Calculated properties

| Formula | Method | Theoretical density [g/cc] | Signed distance to the hull of all other phases (positive above) [meV per atom] | Energy of cohesion [eV per atom] |
|---|---|---|---|---|
| perovskite GdTiO3 | r2SCAN | 7.16 | 1 | 6.93 |